Computed values

crystal  space group  case  method  remark  result
4H-CSi  -  Ti dopant on a Si site paired with a N dopant on a C site, 4H polytype, charge 0, spin 1/2, on the hexagonal site of C and the quasi-cubic site of Si, about Cs symmetry, nucleus: Ti with 3 C at 2.01 to 2.13 Å and 1 N at 2.11 Å, part of the defect and with the most spin  HSE06  transition-metal guests' couplings missed their lab check; much of the isotropic part may be the PAW potential's error; the orbital term is left out, and may be large  ⁴⁷Ti isotropic hyperfine coupling constant 33.9 MHz
monoclinic O₂Zr  P2₁/c  As dopant on an O site, O site in a shell of 3 Zr, mean radius 2.09 Å, charge states +2 and +1 with net moments of 1 μB and 0 μB respectively  DD-r2SCAN  it has rearranged away from the named sites; one charge is never the lowest (negative U); the host also self-traps holes; such values missed their lab check  emission bandwidth at 0 K for hole capture by a center of charge +1 0.41 eV